Q: What does PBEsol ΔSCF on r2SCAN+rVV10 geometries give for an O atom (bonded to C and Hf) of intact adsorbed Hf(OMe)4 on uncovered (110) face of tungsten (at a coverage of 0.88/nm²) (remark: not checked against measurements)?
A: The core-level O 1s binding-energy shift (relative to O bonded to C and Hf in gaseous Hf(OMe)4, after adding the adsorbate-free surface's work function) is -0.52 eV.

Q: What does PBE0-D3(BJ)/SMD//B3LYP-D4 give for Ga–As oxidation by H2O2(aq) in GaAs modeled as the Ga(OH)2(H2O)-AsH2 cluster (explicit solvation by 2 extra waters, 1 molar etchant, oxidation in more than one elementary step) (remark: this method missed its lab check; includes the metal's uptake of water; the metal may hold too few waters)?
A: The Gibbs energy change ΔG for forming the prereaction complex from the separated reactants at 25 °C is -8.2 kJ/mol, the Gibbs energy of the first transition state relative to the separated reactants (As-O forms, O-O breaks and 2 H transfers, 25 °C) is 80.0 kJ/mol, the Gibbs energy of the intermediate relative to the separated reactants (with the bond whole and no new group other than water on the metal after the oxidant has split, 25 °C) is -282.1 kJ/mol, the Gibbs energy of the second transition state relative to the separated reactants (Ga-O forms and Ga-As breaks, 25 °C) is -262.8 kJ/mol and the ΔG(separated reactants → product complex) at 25 °C is -307.9 kJ/mol.

Task: estimate the r²SCAN result for an O atom (bonded to 2 Ga and 1 Zn; 3.76 Å from the defect) at interstitial H (charge -1; as a hydroxyl; nearest metals Ga at 2.5 Å, Ga at 2.5 Å, Zn at 2.6 Å, Zn at 2.7 Å and Ga at 3.1 Å) in amorphous Ga-Zn-O with Ga:Zn = 2:1 (remark: such values missed their lab check; a learned potential made the glass; metals trap two of the electrons, and in HSE06 such forms are almost never as stable as charge +1; includes a lasting rearrangement of the glass).
Answer: ¹⁷O QCC (C_Q) -3.77 MHz and electric field gradient asymmetry parameter 0.77

Q: What does r²SCAN give for a Zn atom (bonded to 4 O; 3.86 Å from the defect) at interstitial H (charge +1; as a hydroxyl; nearest metals Zn at 2.4 Å, Zn at 2.5 Å, In at 2.7 Å, Ga at 3.5 Å and In at 3.6 Å) in amorphous InGaZnO4 of low density (5.24 g/cm³) (remark: not checked against measurements; a learned potential made the glass; without the cell's charged background, about 0.2 eV higher per unit of positive charge; with the core hole its sign may differ)?
A: The initial-state Zn 1s binding energy relative to the average for zinc in the defect-free film is -0.22 eV and the Zn 1s binding energy shift in the initial-state approximation, relative to the same atom without the defect is 0.15 eV.

Q: What does HSE06 ΔSCF on r2SCAN+rVV10 geometries give for a Cl atom (bonded to Hf of the surface; accepting an H bond from O) of reacted SiMe3Cl (split into C3H9Si (on O) and Cl (on Hf)) on (001)-oriented monoclinic HfO2 after surface hydroxylation (7.6 × 10¹⁴ OH/cm² in bridging sites) (at a coverage of 0.95/nm²) (remark: its lab check passed, but had no case like this; other products may be lower)?
A: The Cl 2p3/2 BE (vs. E_vac of the adsorbate-free surface, one-point calibration to experiment) is 202.81 eV.

Q: What does transition-state theory on r2SCAN+rVV10 (no better than guessing on published processes) give for the initial uptake of trichloro(cyclopentadienyl)hafnium after the inhibitor acetic acid (100 Pa; a layer with a one-molecule gap in each cell wherever it stays) on bare W(110) as against amorphous SiO2 with 4.1 × 10¹⁴ OH/cm² (P_prec = 10 Pa) (remark: this method missed its lab check on sticking probabilities; first steps on ideal surfaces, not a film's selectivity; one patch of a glass that a learned potential made; the limits are for a further step that takes 1 s or no time; the slab has a lower form; this approach missed its lab check on selectivity; uptake on SiO2 may be too low; uptake on W(110) is rough)?
A: The log10 uptake-rate ratio, W(110) over SiO2, at 150 °C (lower bound) is -32.3, the log10 uptake-rate ratio, W(110) over SiO2, at 250 °C (lower bound) is -28.8, the log10(uptake rate on W(110) / uptake rate on SiO2) at 150 °C, upper limit is -25.8 and the log10(uptake rate on W(110) / uptake rate on SiO2) at 250 °C, upper limit is -21.0.

Q: What does PBEsol + Boltzmann transport with a constant relaxation time give for ψ-Au3In2 (geometry optimized at the r²SCAN level) (remark: the same calculation in r2SCAN missed its lab check on Hall coefficients for a constant mean free path; the lattice has imaginary phonons at 295 K in one or more functionals)?
A: The low-field ordinary Hall constant at 295 K for a field applied along the a direction (positive if hole-like) is 0.769 ×10⁻¹⁰ m³/C, the ordinary Hall resistivity per unit field ρH/B at 295 K for weak B along c (negative for electron-like conduction) is 0.835 ×10⁻¹⁰ m³/C and the direction-averaged initial slope dρ_H/dB of the ordinary Hall resistivity at 295 K (negative if electron-like) is 0.791 ×10⁻¹⁰ m³/C.

Task: estimate the r²SCAN result for the metal atom (of those within 4 Å) whose 1s level changes most at an O vacancy (charge +2) in amorphous In-Ga-Zn oxide (In:Ga:Zn = 1:1:4) (remark: such values missed their lab check; a learned potential made the glass; some sites include a lasting rearrangement of the glass).
Answer: zinc-67 quadrupolar coupling magnitude C_Q averaged across 11 sites where the atom is zinc 43.8 MHz, minimum magnitude of the ⁶⁷Zn quadrupolar coupling constant C_Q over 11 sites where that atom is Zn 19.0 MHz, highest absolute value of C_Q(⁶⁷Zn) across 11 Zn-occupied sites 54.8 MHz, variability (1 SD) in the magnitude of the ⁶⁷Zn QCC (C_Q) across 11 Zn-occupied sites 12.2 MHz, size of the quadrupole coupling C_Q of ⁶⁷Zn (mean over the 7 sites where it's bonded to 3 O) 50.6 MHz and size of the quadrupole coupling C_Q of ⁶⁷Zn (mean over the 4 sites where it's bonded to 4 O) 32.1 MHz